Simulation summary

Task: estimate the r²SCAN result for CoPt6Cu [Fm-3m].
Answer: volume dependence of the magnetic moment, ∂ln m/∂ln V 0.48 and K 245 GPa

Task: estimate the r²SCAN result for niobium iron germanide (NbFeGe) [Amm2, orthorhombic].
Answer: volume dependence of the magnetic moment, ∂ln m/∂ln V 1.43 and K 173 GPa